{"formula": "InAsS₃", "sg": "Cmc2₁, orthorhombic", "case": "Hᵢ defect, in the growth limit that most favours this defect", "xc": "r2SCAN+rVV10 with HSE06 band edges", "defect formation energy with E_F halfway between the VBM and CBM [eV]": 0.88}